DFT results

Calculations on half-Heusler ThNiSn with r²SCAN yield a bulk modulus K of 105 GPa.
Calculations on PtSn2O6 (P42/mnm) with r²SCAN yield a bulk modulus K of 224 GPa.